C18H12CuN2O2 (P2_1/c, #14) / r2SCAN+rVV10 shifted to the HSE06 gap / photon energy hν at the 10 per micron onset of direct absorption: 3.17 eV